Calculated properties

Formula	Space group	Case	Functional	Remark	Result
α-Al2O3	R-3c	Si on Al's site next to a vacancy of Al, charge -1, spin 1/2, about C1 symmetry, nucleus: Al with 6 O at 1.91 to 1.93 Å, part of the defect, 3.75 Å from the atom with the most spin	HSE06	-	²⁷Al quadrupolar coupling constant 3.67 MHz; quadrupolar asymmetry parameter η_Q 0.12; integrated spin magnetization in the atom's Voronoi volume 0.000 electrons
AlN	-	(C_N + H_i) complex, charge -1, spin 1/2, about Cs symmetry, nucleus: Al with 4 N at 1.85 to 1.90 Å, 4.06 Å from the atom with the most spin, mean of 2 alike	r2SCAN on HSE06 geometries	this charge is never the stable one	²⁷Al quadrupolar coupling constant -2.91 MHz; integrated spin magnetization in the atom's Voronoi volume 0.005 electrons